DFT results

| Compound | Space group | Functional | V/N [A^3/atom] |
|---|---|---|---|
| CaBiTeSeBr | C2/m | PET-OMat-S+D3(BJ) (machine-learned potential) | 32 |
| In$_2$GaSb$_3$ | P$\bar{4}$m2 | r2SCAN | 33 |
| Sc$_2$Mn$_2$PbSi | Imma | PBEsol | 18 |
| ZnTiO3 | P-1 | PBEsol | 14 |